First-principles data

Calculations on an In atom (bonded to 5 O at 2.04 to 2.20 Å) in a-InGaZnO<sub>4</sub> at a low density of 5.24 g/cm³ (quenched, defect-free, sample ID 7) with r2SCAN with semicore states (remark: such values missed their lab check, which had only other elements; a learned potential made the glass; the sign means little, as η is near 1) yield a C_Q(¹¹⁵In) of 223 MHz. With HSE06 on r2SCAN geometries, we obtain for an In atom (bonded to 5 O; 3.92 Å from the defect) at interstitial H (charge -1; as a hydroxyl; nearest metals Zn at 2.3 Å, Zn at 2.4 Å, In at 2.5 Å, Zn at 2.8 Å and Zn at 3.1 Å) in amorphous 1:1:2 indium-gallium-zinc oxide (remark: such values missed their lab check, which had only other elements; a learned potential made the glass; metals trap two of the electrons, and in HSE06 such forms are almost never as stable as charge +1; the sign means little, as η is near 1) a C_Q(¹¹⁵In) of 224 MHz. Calculations on an In atom (bonded to 6 O at 2.11 to 2.44 Å) (the higher in coupling of 2 such) in amorphous 2:1:1 indium-gallium-zinc oxide (quenched, defect-free, sample ID 4) with LAK on r2SCAN geometries (remark: such values missed their lab check, which had only other elements; a learned potential made the glass) yield a C_Q(¹¹⁵In) of 52 MHz. With LAK on r2SCAN geometries, we obtain for an In atom (bonded to 5 O at 2.04 to 2.34 Å) in amorphous 3:1:2 indium-gallium-zinc oxide (quenched, defect-free, sample ID 7) (remark: such values missed their lab check, which had only other elements; a learned potential made the glass) a C_Q(¹¹⁵In) of -379 MHz. With LAK on r2SCAN geometries, we obtain for an In atom (bonded to 4 O at 2.01 to 2.12 Å) in a-In-Ga-O (cation ratio In:Ga = 1:1) (quenched, defect-free, sample ID 4) (remark: such values missed their lab check, which had only other elements; a learned potential made the glass) a C_Q(¹¹⁵In) of -314 MHz. With HSE06 on r2SCAN geometries, we obtain for an In atom (bonded to 6 O at 2.05 to 2.39 Å) in amorphous In-Zn oxide (In:Zn = 2:1) (defect-free, quenched sample 1) (remark: such values missed their lab check, which had only other elements; a learned potential made the glass) a C_Q(¹¹⁵In) of -305 MHz. With LAK on r2SCAN geometries, we obtain for an In atom (bonded to 5 O and 1 H; to 6 O without the defect; 2.07 Å from the defect) at an O vacancy holding one H (charge -1; as H on metal; the missing O was bonded to 3 In and 1 Zn; nearest metals Zn at 1.6 Å, In at 2.1 Å, In at 2.2 Å, In at 3.6 Å and In at 3.7 Å) in amorphous 4:1:1 indium-gallium-zinc oxide (remark: such values missed their lab check, which had only other elements; a learned potential made the glass; it may ionize in a larger cell; metals trap two of the electrons, and in HSE06 such forms are almost never as stable as charge +1; includes a lasting rearrangement of the glass) a C_Q(¹¹⁵In) of -134 MHz. Calculations on an In atom (bonded to 5 O and 1 H; to 6 O without the defect; 2.09 Å from the defect) at an O vacancy holding two H (charge +2; as one H on metal and a hydroxyl; the missing O was bonded to 3 In; nearest metals In at 2.0 Å, In at 2.3 Å, In at 2.6 Å, In at 2.9 Å and In at 3.3 Å) in amorphous In-Ga-Zn oxide (In:Ga:Zn = 5:1:6) with HSE06 on r2SCAN geometries (remark: such values missed their lab check, which had only other elements; a learned potential made the glass) yield a C_Q(¹¹⁵In) of -318 MHz.